Fe4As3PSe4 (space group P-1), P-1 ordered phase, 50% dissimilar pairs; r2SCAN meta-GGA; formation energy per atom: -0.22 eV atom⁻¹